Simulation summary

We ran RPBE at r2SCAN's lattice on hydrogen in an interstitial position (H_i) in tetragonal strontium titanium trioxide (I4/mcm) (q = +1, C1 (near-C2v) symmetry) (remark: the perfect host has unstable modes in r2SCAN) and found that its bond length r(H–O) in the defect centre is 0.977 angstrom and its H···A distance (A = nearest acceptor faced by the defect H, here O) is 2.022 angstrom.